DFT results

Tl3Mn2Cl7 (space group No. 139) / HSE06 / theoretical energy gap 4.67 eV
LiZn2ReN4 (space group No. 31) / r²SCAN / theoretical energy gap 2.23 eV
PbCH5SBr3 (space group Pm) / HSE06 / theoretical energy gap 2.46 eV
HfFeRhIn (space group F-43m) / HSE06 / theoretical energy gap 0.00 eV
LaTaON2 (space group No. 1) / HSE06 / theoretical energy gap 2.27 eV; vs measured: LaTaON2 (perovskite): optical gap = 2.0 eV (powder, from absorption onset wavelength, diffuse reflectance)
Mg(NH3)2Cl2 (space group No. 12) / HSE06 / theoretical energy gap 6.37 eV
RbDyS2 (space group No. 166) / GW (G₀W₀@r2SCAN) (remark: 4f levels left out) / theoretical energy gap 4.03 eV
Se (space group No. 20) / HSE06 / theoretical energy gap 2.09 eV; vs measured: Se (P3121): band gap = 1.8 eV (0 K)